| formula | space group | system | method | remark | result | measured |
|---|---|---|---|---|---|---|
| monoclinic ordered ZnS0.5Se0.5 | Pm, #6 | P substituting for S (site 3 of 3), 1 in 6 | HSE06 | - | theoretical width of the largest electronic gap close to E_F 2.186 eV; theoretical occupied-unoccupied gap 0.000 eV | - |
| LaAuS2 | Pnnm | Cl substituting for S, 1 in 16 | WC | - | theoretical width of the largest electronic gap close to E_F 1.470 eV; theoretical occupied-unoccupied gap 0.000 eV | - |
| triclinic RbMnI3 | P-1, #2 | - | HSE06 | - | theoretical width of the largest electronic gap close to E_F 4.438 eV; theoretical occupied-unoccupied gap 4.438 eV; largest local spin magnetic moment μ_spin 4.593 Bohr magnetons | - |
| In3Ga2Al2As7 | P1 | neutral Ga vacancy (site 1 of 2), 28-atom cell | HSE06 | - | theoretical width of the largest electronic gap close to E_F 0.999 eV; theoretical occupied-unoccupied gap 0.000 eV | - |
| monoclinic La4Y2O9 | Cm, #8 | neutral La monovacancy (site 1 of 4), 30-atom cell | DD-RSH-CAM | doubtful | theoretical width of the largest electronic gap close to E_F 3.872 eV | - |
| LiBaOH | P4/nmm | neutral O vacancy, 32-atom cell | HSE06 | - | theoretical width of the largest electronic gap close to E_F 2.426 eV; theoretical occupied-unoccupied gap 0.441 eV; total spin moment m_s of the cell 0.000 Bohr magnetons; largest local spin magnetic moment μ_spin 0.000 Bohr magnetons | - |
| monoclinic MnBiS2Br | C2/m, #12 | neutral S monovacancy (4-fold site), 30-atom cell | LDA | not the ground state | theoretical width of the largest electronic gap close to E_F 0.481 eV; theoretical occupied-unoccupied gap 0.481 eV | - |
| K3WO3F3 | R3 | Rb substituting for K (site 2 of 3), 1 in 12 | r2SCAN | - | theoretical width of the largest electronic gap close to E_F 4.980 eV; theoretical occupied-unoccupied gap 4.980 eV | undoped K3WO3F3 (monoclinic, Cm): band gap = 4.3 eV (298 K) |
| Pt3SnSeS7 | Cm | - | rVV10 | - | theoretical width of the largest electronic gap close to E_F 0.433 eV; theoretical occupied-unoccupied gap 0.433 eV | - |
| M-type LuTaO4 | C2/c, #15 | Al substituting for Ta, 1 in 4 | HSE12s | doubtful | theoretical width of the largest electronic gap close to E_F 2.897 eV | - |
| BaO6Br2 | C2/c | - | HSE06 | - | theoretical width of the largest electronic gap close to E_F 6.170 eV; theoretical occupied-unoccupied gap 6.170 eV | - |
| rhombohedral CdB2GeO6 | R-3, #148 | - | GW (G0W0 from r²SCAN) | - | theoretical width of the largest electronic gap close to E_F 6.059 eV; theoretical occupied-unoccupied gap 6.059 eV | - |
| orthorhombic InGaAl2Sb4 | Amm2, #38 | neutral Ga antisite on the Al site (site 2 of 2), 32-atom cell | GW (G0W0 from r²SCAN) | - | theoretical width of the largest electronic gap close to E_F 1.123 eV; theoretical occupied-unoccupied gap 1.123 eV | - |
| Cs2MnF5 | P4/mmm | Cd substituting for Mn, 1 in 4 | r²SCAN+rVV10 | not the ground state | theoretical width of the largest electronic gap close to E_F 0.763 eV; theoretical occupied-unoccupied gap 0.763 eV | - |
| Tl4SiS4 | Cc | - | r2SCAN | - | theoretical width of the largest electronic gap close to E_F 2.219 eV; theoretical occupied-unoccupied gap 2.219 eV | Tl4SiS4 (phase not stated): band gap = 2.2 eV |
| orthorhombic FrY2F7 | Cmmm, #65 | neutral F monovacancy (site 2 of 3), 30-atom cell | r2SCAN | - | theoretical width of the largest electronic gap close to E_F 4.876 eV; theoretical occupied-unoccupied gap 1.290 eV | - |